Simulation summary

Q: What does DFT (r2SCAN) give for CoIr₃ (space group No. 221)?
A: The a-axis length is 3.767 Å, the mass density is 19.74 g/cm³, the average nearest-neighbor distance ⟨d_NN⟩ is 2.664 Å, the shortest bond length from Ir to its first coordination sphere is 2.664 Å and the longest Ir–X distance (X = first-shell neighbor) is 2.664 Å.

Task: estimate the vdW-DF2 result for Sc₃Mn₂PtGe₃ (space group No. 38) (no spin).
Answer: average volume per atom 17.2 Å³ per atom

Q: What does DFT (PBEsol) give for CsCdCl₂Br (space group No. 123)?
A: The formation enthalpy is -1.47 eV atom⁻¹.

Task: estimate the DFT (PBEsol) result for HfTi₂Zn₂Al₂ (space group No. 12) (+0.75% biaxial strain in the (001) plane).
Answer: density of electronic states g(E) within roughly 0.4 eV on either side of the Fermi level 0.753 states/eV per atom, elastic strain energy 1.244 meV/atom and average in-plane stress (tensile positive) 1.590 GPa